When rhombohedral magnesium bismuth antimonide (MgBiSb2) (R-3m, No. 166) is calculated with r²SCAN+rVV10, the shear modulus is 15 GPa and the Young's modulus is 42 GPa.